First-principles data

Task: estimate the r2SCAN+rVV10 result for trigonal Th₂AsN₂ [P-3m1, no. 164].
Answer: spectral width of the hyperbolic region 0.00 eV, metric chroma (C*) 3, lightness in CIE L*a*b* colour space 56, red–green coordinate a* 0.00, b* (yellowness/blueness) -3 and lowest plasma energy E_p over electric-field directions 0.86 eV

Task: estimate the r2SCAN result for tetragonal CsRu₂As₂ [I4/mmm, no. 139].
Answer: spectral width of the hyperbolic region 0.00 eV, metric chroma (C*) 4, lightness in CIE L*a*b* colour space 70, red–green coordinate a* -4, b* (yellowness/blueness) 1 and lowest plasma energy E_p over electric-field directions 1.39 eV

Task: estimate the r2SCAN result for Li2PtP [R3m].
Answer: spectral width of the hyperbolic region 0.81 eV, metric chroma (C*) 14, lightness in CIE L*a*b* colour space 75, red–green coordinate a* 3, b* (yellowness/blueness) 13 and lowest plasma energy E_p over electric-field directions 1.37 eV

Task: estimate the r2SCAN result for orthorhombic RbBi [Pmma, no. 51].
Answer: spectral width of the hyperbolic region 0.00 eV, metric chroma (C*) 4, lightness in CIE L*a*b* colour space 72, red–green coordinate a* -3, b* (yellowness/blueness) -2 and lowest plasma energy E_p over electric-field directions 1.58 eV

Task: estimate the r2SCAN+rVV10 result for AcBiBr [Cmcm].
Answer: spectral width of the hyperbolic region 1.47 eV, metric chroma (C*) 7, lightness in CIE L*a*b* colour space 64, red–green coordinate a* 5, b* (yellowness/blueness) 6 and lowest plasma energy E_p over electric-field directions 0.20 eV

Task: estimate the r2SCAN result for ZrReBe [Pnma].
Answer: spectral width of the hyperbolic region 0.00 eV, metric chroma (C*) 4, lightness in CIE L*a*b* colour space 81, red–green coordinate a* -2, b* (yellowness/blueness) 3 and lowest plasma energy E_p over electric-field directions 2.34 eV

Task: estimate the r2SCAN result for orthorhombic ThAl₃C [Cmcm, no. 63].
Answer: spectral width of the hyperbolic region 0.00 eV, metric chroma (C*) 3, lightness in CIE L*a*b* colour space 82, red–green coordinate a* 0.00, b* (yellowness/blueness) 3 and lowest plasma energy E_p over electric-field directions 3.32 eV

Task: estimate the r2SCAN result for orthorhombic LiZnIn [Pmma, no. 51].
Answer: spectral width of the hyperbolic region 0.00 eV, metric chroma (C*) 3, lightness in CIE L*a*b* colour space 87, red–green coordinate a* -1, b* (yellowness/blueness) -3 and lowest plasma energy E_p over electric-field directions 4.68 eV